[HISS] an As dangling bond (backed by one As, one Ga and one In) with added OH near the interface of Al2O3 on As-terminated In0.5Ga0.5As(001), 1.3 Å into the In0.5Ga0.5As from interface 2, the lower As-terminated (001) face of In0.5Ga0.5As against Al2O3 (remark: one site in one model; a lower structure may be missing; the passivant also bonds to other atoms; the passivant doesn't stay bonded at the defect; the defect moves or rebonds away from this site; its depth differs with its charge; the same calculation in HSE06 missed its lab check): defect transition level (0/-2) above EV of In0.5Ga0.5As = 0.16 eV
[DFT (r2SCAN)] As vacancy near the interface of pseudomorphic In0.5Ga0.5As on InP(001), 6.6 Å into the In0.5Ga0.5As from interface 1, at a site bonded to 2 Ga + 2 In (remark: one site in one model; one charge is only metastable; the defect moves or rebonds away from this site; not converged with the cell's size; the same calculation in HSE06 missed its lab check): defect transition level (-1/-3) above EV of In0.5Ga0.5As = 0.81 eV, defect transition level (-2/-3) above EV of In0.5Ga0.5As = 0.75 eV